Crystal & Symmetry & Functional & Result \\
\hline
YInSe3 & #11 & r²SCAN+rVV10 & electron density-of-states effective mass 0.90 m₀; 300 K effective density of conduction-band states NC 2.2e+19 cm⁻³; energy separation between the two lowest conduction bands 0.14 eV; hole mass 0.56 m₀; density of states effective mass of holes 2.9 m₀; effective density of states in the valence band at room temperature 1.2e+20 cm⁻³ \\
borcarite (Ca4Mg[B4O6(OH)6](CO3)2) & - & r²SCAN+rVV10 & electron density-of-states effective mass 1.8 m₀; 300 K effective density of conduction-band states NC 5.9e+19 cm⁻³; energy separation between the two lowest conduction bands 0.71 eV; hole mass 6.6 m₀; density of states effective mass of holes 7.5 m₀; effective density of states in the valence band at room temperature 5.1e+20 cm⁻³ \\
MgMnV4O12 & #5 & r²SCAN+U & electron density-of-states effective mass 9.8 m₀; 300 K effective density of conduction-band states NC 7.7e+20 cm⁻³; energy separation to the next conduction band of the same spin 0.00 eV; separation between the spin-up and spin-down conduction band minima 0.05 eV; hole mass 4.8 m₀; density of states effective mass of holes 3.7 m₀ \\
BaGaF5 & #15 & DFT-r2SCAN & electron density-of-states effective mass 0.57 m₀; 300 K effective density of conduction-band states NC 1.1e+19 cm⁻³; energy separation between the two lowest conduction bands 1.98 eV; hole mass 20 m₀; density of states effective mass of holes 26 m₀; effective density of states in the valence band at room temperature 3.3e+21 cm⁻³ \\
Rb5GaCl6 & #12 & r²SCAN+rVV10 & electron density-of-states effective mass 1.3 m₀; 300 K effective density of conduction-band states NC 3.8e+19 cm⁻³; energy separation between the two lowest conduction bands 0.32 eV; hole mass 9.1 m₀; density of states effective mass of holes 11 m₀; effective density of states in the valence band at room temperature 9.1e+20 cm⁻³ \\
CsH2PO4 & #11 & DFT-r2SCAN & electron density-of-states effective mass 0.48 m₀; 300 K effective density of conduction-band states NC 8.2e+18 cm⁻³; energy separation between the two lowest conduction bands 1.67 eV; hole mass 6.6 m₀; density of states effective mass of holes 8.1 m₀; effective density of states in the valence band at room temperature 5.8e+20 cm⁻³ \\
LaCrO4(OH) & #14 & DFT-r2SCAN & electron density-of-states effective mass 3.7 m₀; 300 K effective density of conduction-band states NC 1.8e+20 cm⁻³; energy separation between the two lowest conduction bands 0.00 eV; hole mass 3.4 m₀; density of states effective mass of holes 6.4 m₀; effective density of states in the valence band at room temperature 4.1e+20 cm⁻³ \\
BaFeBr4 & I4122 & r²SCAN+U+rVV10 & electron density-of-states effective mass 11 m₀; 300 K effective density of conduction-band states NC 9.4e+20 cm⁻³; energy separation to the next conduction band of the same spin 0.21 eV; hole mass 13 m₀; density of states effective mass of holes 10 m₀; effective density of states in the valence band at room temperature 8.1e+20 cm⁻³ \\